According to ωB97M-V/SMD//B3LYP-D4, the aqueous oxidation of the Si-Ge bond of Si(GeH3)(OH)2-GeH3 (a cluster model of SiGe) by H2O2 (4 further explicit waters, etchant at 1 mol/L, multistep oxidation) (remark: this method missed its lab check; the change with temperature is unreliable; ωB97M-V's barriers for Ge and SiGe are far above those from measured etch rates) has a Δ‡G at 80 °C (greatest increase from the reactants or any preceding local minimum) of 96.4 kJ mol⁻¹ and a log10 of the pseudo-first-order Eyring rate constant per bond in s⁻¹ at 80 °C and 1 mol/L etchant of -1.4.

At the ωB97M-V/SMD//B3LYP-D4 level, the reaction SiH(SiH3)2-SiH3 + F⁻ (Si-Si cleavage, aqueous, Si cluster model) (1 explicit waters beyond the reactants, c(etchant) = 1 mol/L, associative) (remark: this method missed its lab check; the change with temperature is unreliable; with so few waters the barrier may be far off) shows a Δ‡G at 80 °C (greatest increase from the reactants or any preceding local minimum) of 78.6 kJ mol⁻¹ and a log10 of the pseudo-first-order Eyring rate constant per bond in s⁻¹ at 80 °C and 1 mol/L etchant of 1.2.

According to ωB97M-V/SMD//B3LYP-D4, the aqueous cleavage of the Al-O bond of Al(OH)2(H2O)-OSi(OH)3 (a cluster model of a silicate of Al) by acid hydrolysis with H3O⁺ (3 further explicit waters, etchant at 1 mol/L, hydrolysis) (remark: this method missed its lab check; the change with temperature is unreliable; the metal has fewer neighbors than in many solids, so may react far more easily than its film; the metal may hold too few waters; ωB97M-V's barriers on metals are below measured ones; forms with a further bridge, which can be much lower, were left out) has a Δ‡G at 80 °C (greatest increase from the reactants or any preceding local minimum) of 47.9 kJ mol⁻¹ and a log10 of the pseudo-first-order Eyring rate constant per bond in s⁻¹ at 80 °C and 1 mol/L etchant of 5.8.

At the ωB97M-V/SMD//B3LYP-D4 level, the edge-site SiF2-Si bond of a Si10 cluster model of H-terminated Si(100), oxidized in water by a H2O2 + HCl mixture (stepwise oxidation by 1 molar preassociated etchant with 3 added explicit waters) (remark: this method missed its lab check; the change with temperature is unreliable) shows a Δ‡G at 80 °C (greatest increase from the reactants or any preceding local minimum) of 84.4 kJ mol⁻¹ and a common logarithm of the transition-state theory (TST) rate per bond per second with 1 molar pre-associated etchant at 80 °C of 0.4.